First-principles data

r2SCAN+rVV10 run on Pd7Se2(10-1) deposited on MoO3(100) (remark: this method failed a lab check: work of separation) finished: ideal work of separation (W_sep) = 0.686 J m⁻²
r2SCAN+rVV10 run on NaF(100) deposited on La2SiO5(100), lattice match 2 finished: ideal work of separation (W_sep) = 0.761 J m⁻², minimum interfacial distance = 2.32 Å, interfacial dipole shift = -0.0468 eV